Formula; Space group; Case; Method; Remark; Result; experimental value
NaBaHgBi; F-43m, #216; -; SCAN0; -; calculated smallest valence-to-conduction band gap at the same k-point 1.764 eV; -
C14H14I6Sn; Cc, #9; pressure: 3 GPa; HSE06; -; "calculated smallest valence-to-conduction band gap at the same k-point 1.273 eV; harmonic average of the effective mass of holes over crystal directions 0.794 mₑ"; -
CdMgSeTe; Pmn21, #31; in the HgMgSeTe lattice; LMBJ; -; calculated smallest valence-to-conduction band gap at the same k-point 2.162 eV; -
Ga3In4As4Sb3; R3m; -2% biaxial strain in the (0001) plane; r2SCAN; -; calculated smallest valence-to-conduction band gap at the same k-point 0.158 eV; -
PbBi2ZrO6; R3, #146; in the CaBi2ZrO6 lattice; HSE06; -; calculated smallest valence-to-conduction band gap at the same k-point 3.477 eV; -
RbTe; Pbam, #55; uniaxial [100] strain of +1.6%; PBEsol; -; calculated smallest valence-to-conduction band gap at the same k-point 0.933 eV; -
HgZnSSe; R3m, #160; under biaxial strain of +3% in the (0001) plane; PBE0; -; calculated smallest valence-to-conduction band gap at the same k-point 1.477 eV; -
YGaAl2N4; C2/m, #12; in the InGaAl2N4 lattice; r2SCAN; -; calculated smallest valence-to-conduction band gap at the same k-point 2.407 eV; -
C4Cl4S3; P-1, #2; under biaxial strain of -0.75% in the (001) plane; PBE0; -; calculated smallest valence-to-conduction band gap at the same k-point 4.035 eV; -
TlNbF8; Amm2; -; PBEsol; -; calculated smallest valence-to-conduction band gap at the same k-point 2.169 eV; -
NaLaTl2I6; R3, #146; -; vdW-DF-C09; doubtful: it relaxed to a cell whose proportions differ from the given one's by over 8%; calculated smallest valence-to-conduction band gap at the same k-point 3.008 eV; -
Cs6AgAuO2; P-6m2, #187; -; r2SCAN; -; calculated smallest valence-to-conduction band gap at the same k-point 1.679 eV; -
Au2In2S3Te; C2, #5; -; M06; -; calculated smallest valence-to-conduction band gap at the same k-point 2.173 eV; -
silicon; C2/m, #12; ε_biax = +3.6% in the (010) plane, all other strains zero; GW (G₀W₀@PBE); -; calculated smallest valence-to-conduction band gap at the same k-point 1.528 eV; unstrained Si (Fd-3m): smallest direct gap 3.4 eV (298 K, at Γ)
Pt2PN3; P21, #4; -; HSE06; -; calculated smallest valence-to-conduction band gap at the same k-point 1.242 eV; -
Pb2Cd4Se3Te3; Cm, #8; -; r2SCAN; -; calculated smallest valence-to-conduction band gap at the same k-point 1.353 eV; -